Simulation summary

HSE gives substitutional sodium on the zinc site adjacent to substitutional copper on the zinc site in B4 OZn (charge 0, spin 1, about Cs symmetry, nucleus: Na with 4 O at 2.17 to 2.25 Å, part of the defect, 3.17 Å from the atom with the most spin) a ²³Na quadrupolar coupling constant CQ of 1.68 MHz, a quadrupole asymmetry parameter of 0.32 and a net spin within the atom's Voronoi cell of 0.001 electrons.